When SiH2I2* → SiHI2* + H* on the Si-terminated tetragonal MoSi2(112) surface with 2.4 (CH3)3CN/nm² preadsorbed (A = 1.65 nm²) is calculated with rev-vdW-DF2 (remark: the barrier may be too low, as DFT didn't follow the whole path), the Si–H distance in the transition state, breaking bond is 1.89 Å, the absolute value of the transition-state imaginary frequency, frozen slab is 718 cm-1, the q_Bader(ads) at the TS is -0.50 e and the zero-point energy contribution to the forward activation barrier is -0.13 eV. When the surface reaction Si3H8* → SiH3SiH2SiH2* + H* on silicon-terminated NbSi2(10-12) precovered with 3.9 N(CH3)2/nm² (A = 1.53 nm²) is calculated with rev-vdW-DF2 (remark: the surface itself rearranges; the layer rearranges into a higher form than its reference, and a lower one may exist), the Si–H distance in the transition state, breaking bond is 2.04 Å, the absolute value of the transition-state imaginary frequency, frozen slab is 267 cm-1, the q_Bader(ads) at the TS is -1.07 e and the zero-point energy contribution to the forward activation barrier is -0.11 eV. When SiH3N(CH3)2* → SiH2N(CH3)2* + H* on Si-terminated C54-TiSi2(111) (8.8 preadsorbed Si/nm²) (A = 1.36 nm²) is calculated with rev-vdW-DF2, the Si–H distance in the transition state, breaking bond is 1.77 Å, the absolute value of the transition-state imaginary frequency, frozen slab is 138 cm-1, the q_Bader(ads) at the TS is -0.53 e and the zero-point energy contribution to the forward activation barrier is -0.08 eV. When SiH3N(CH3)2(ads) → SiH2N(CH3)2(ads) + H(ads) on CoSi2(110) with mixed Co/Si termination is calculated with rev-vdW-DF2 (remark: it probably has a faster way to split; DFT didn't follow the whole path), the Si–H distance in the transition state, breaking bond is 1.52 Å, the absolute value of the transition-state imaginary frequency, frozen slab is 37 cm-1, the q_Bader(ads) at the TS is 0.06 e and the zero-point energy contribution to the forward activation barrier is -0.02 eV.